DFT results

crystal & system & theory & remark & theoretical mean position of the lowest majority-spin Mn d level in the band gap above the VBM [eV] & theoretical bottom of the lowest majority-spin Mn d level in the gap (above the valence band edge) [eV] & theoretical top of the lowest majority-spin manganese d state in the gap, referenced to the valence band top [eV] & occupation of the lowest majority-spin Mn d level in the band gap [%] & share on Mn of the lowest majority-spin Mn d level in the gap [%] \\
\hline
4H-SiC (P63mc) doped with 7.6×10²⁰ cm⁻³ Mn (1.56% of the Si sublattice) & periodic array of neutral dopants, site beside 4 C (quasi-cubic), at the undoped r2SCAN lattice, site symmetry 3m, no spin-orbit coupling & DFT-r2SCAN & not checked against measurements; another form is close in energy, and other methods may prefer it & 1.25 & 1.08 & 1.39 & 52 & 47 \\